DFT results

Al(111) (Fm$\bar{3}$m)/Ti$_9$Se$_2$(010) (Pbam) interface; r2SCAN+rVV10; interface separation energy: 2.07 J/m^2; minimum interfacial distance: 2.67 Å; Φ(Al) − Φ(Ti$_9$Se$_2$): 0.128 eV
P4/mbm Mo3B2(100) on P21/c Co2Al9(001); r2SCAN+rVV10; interface separation energy: 4.88 J/m^2; minimum interfacial distance: 2.10 Å; Φ(Mo$_3$B$_2$) − Φ(Co$_2$Al$_9$): -0.518 eV
Bi(0001) on a N-terminated tungsten carbide-structured TaN(0001) substrate; r2SCAN+rVV10; work of interfacial separation per unit area: 0.800 J/m^2; metal–substrate work of adhesion W$_a$ (not exceeding 2σ_metal): 0.622 J/m^2; θ$_c$: 0 degrees; interface spacing: 2.22 Å
I4/m Ti5Se4(110) on Cmcm Al2TiO5(011); r2SCAN+rVV10 (remark: this method failed a lab check: work of separation); interface separation energy: 0.790 J/m^2
Ag(110) (Fm$\bar{3}$m)/LiB$_3$O$_5$(100) (Pna2$_1$) interface; r2SCAN+rVV10 (remark: this method failed a lab check: work of separation); interface separation energy: 0.504 J/m^2
Cu(100) (Fm$\bar{3}$m)/K$_3$OI(100) (Pm$\bar{3}$m) interface; r2SCAN+rVV10 (remark: this method failed a lab check: work of separation); interface separation energy: 1.05 J/m^2
Si$_3$N$_4$(10$\bar{1}$0) (P31c)/Bi$_2$In$_4$S$_9$(100) (P2$_1$/m) interface, lattice match 2; r2SCAN+rVV10; interface separation energy: 0.828 J/m^2; minimum interfacial distance: 2.05 Å; interface dipole barrier: 0.224 eV
Ag(111) (Fm$\bar{3}$m)/LaAlO$_3$(11$\bar{2}$0) (R$\bar{3}$c) interface; r2SCAN+rVV10 (remark: this method failed a lab check: work of separation); interface separation energy: 0.802 J/m^2
Bi$_2$O$_2$Se(112) (I4/mmm)/BN(0001) (P6$_3$/mmc) interface; r2SCAN+rVV10; interface separation energy: 0.351 J/m^2; minimum interfacial distance: 3.18 Å; interface dipole barrier: 0.317 eV
Cr(110) on a N-terminated Ti$_3$AlN(001) substrate; r2SCAN+rVV10; work of interfacial separation per unit area: 3.10 J/m^2; metal–substrate work of adhesion W$_a$ (not exceeding 2σ_metal): 3.10 J/m^2; θ$_c$: 90.6 degrees; interface spacing: 2.02 Å
BaNb$_7$O$_9$(001) (P4/mmm)/YPt$_3$(100) (Pm$\bar{3}$m) interface; r2SCAN+rVV10; interface separation energy: 2.50 J/m^2; minimum interfacial distance: 2.63 Å; Φ(BaNb$_7$O$_9$) − Φ(YPt$_3$): -1.24 eV
GdTaO$_4$(001) (P2/c)/Cu$_2$ZnSnS$_4$(001) (I$\bar{4}$) interface, lattice match 3; r2SCAN+rVV10; interface separation energy: 0.970 J/m^2; minimum interfacial distance: 2.02 Å; interface dipole barrier: -0.104 eV